CH<sub>2</sub>CH* dissociation to CH<sub>2</sub>* + CH* on Al<sub>3</sub>Ta(110)-Al by optB88-vdW//rev-vdW-DF2 (remark: not checked against measurements) => ΔE of reaction with adsorbates at infinite separation -0.01 eV